HfSn<sub>2</sub>SiO<sub>6</sub> (space group R3, no. 146) / r2SCAN (remark: doubtful: it includes the strain energy of another functional's geometry) / formation energy: -2.52 eV/atom
Co<sub>7</sub>Ge<sub>3</sub> (space group C2/m, no. 12) / PBEsol / formation energy: -0.15 eV/atom
BaAu2AgGa (space group I-4m2) / r2SCAN / formation energy: -0.49 eV/atom
ZnCuBa<sub>2</sub> (space group R3m, no. 160) / HSE06 (remark: doubtful: it includes the strain energy of another functional's geometry) / formation energy: -0.12 eV/atom
Cd3Hg2S2Se3 (space group R3m) / HSE06 / formation energy: -0.58 eV/atom
Na2Li2ZrS2O2 (space group C2/m) / MACE-MPA-0+D3(BJ) (machine-learned potential) / formation energy: -1.94 eV/atom
Cu<sub>2</sub>Rh (space group P-3m1, no. 164) / r2SCAN / formation energy: 0.03 eV/atom
Co<sub>4</sub>Nb<sub>2</sub>ZrGe<sub>4</sub> (space group Immm, no. 71) / SevenNet-0 (machine-learned potential) / formation energy: -0.49 eV/atom